F6 K1 Mn1 Rb1 (space group F-43m), (110) surface plane, film 11.8 angstroms in thickness by PBEsol -> theoretical band gap 2.27 eV
cubic cesium potassium antimonide, (110) surface plane, film 12.1 angstroms in thickness by LAK -> electron affinity 2.10 eV [expt.: CsK2Sb (cubic, Fm-3m): electron affinity 1.1 eV (p-type photocathode)]
Ag4 Al1 Mg3 (space group R-3m), Cd at the Al position (Cd_Al), 1 out of 4 by LDA -> density of states within about 0.4 eV of the Fermi level 0.274 states/eV per atom
FeCo2 (space group C2/m), (110) surface, 6.8 Å film by PBEsol+DMFT -> largest lasting moment of a d shell in the paramagnet 2.527 μB, largest instantaneous moment of a d shell 2.757 μB